When LaRhSb in P-62m is calculated with GGA-PBE, the volume is 23.7 Å³/atom.

We ran GGA-PBE on a neutral missing Sb atom (next to 3 N) in Sb2AsNF in C2/m (30-atom cell) and found that its avg. 1NN radial relaxation around the defect (+ outward, − inward) is 0.617 Å and its maximum host-atom displacement is 1.812 Å.

When rhombohedral antimony selenide is calculated with DFT-LDA (remark: doubtful: it includes the strain energy of another functional's geometry), the formation energy is -0.25 eV/atom. In the lab, Sb2Se3 (Pnma) shows a formation enthalpy of -0.26678 eV/atom (298.15 K).

When Sn2GeSb6S3Te9 in Cm is calculated with rVV10, the calculated density is 5.708 g/cm3, the average nearest-neighbour interatomic distance is 2.965 Å, the a is 7.432 Å, the b-axis length is 12.89 Å, the cell length c is 14.11 Å and the β (conventional cell) is 100.3 °.